ordered Cs0.5Rb0.5PF4 [C2] | LDA (remark: doubtful) | hole mass (harmonic mean over directions): 5.213 m_e
AgSnBr3 [P1] | TASK | hole mass (harmonic mean over directions): 0.953 m_e
SrAu2GeS2Se2 [C2] | PBEsol | hole mass (harmonic mean over directions): 0.456 m_e
ordered Rb0.5K0.5HI2 [I222] | LDA | hole mass (harmonic mean over directions): 0.667 m_e
LiYPtSi [F-43m] | MS2 | hole mass (harmonic mean over directions): 0.274 m_e
GdAuF6 [R-3] | PBEsol (remark: doubtful) | hole mass (harmonic mean over directions): 1.822 m_e
BiSbTe3 [Cm] | r2SCAN+rVV10 | hole mass (harmonic mean over directions): 0.174 m_e [experiment: BiSbTe3 (R-3m): hole mass = 0.14 m_e (single crystal, cyclotron mass, p-type metallic sample, Shubnikov-de Haas oscillations)]
AuAlS2 [R-3m] | r2SCAN+D4 | hole mass (harmonic mean over directions): 0.618 m_e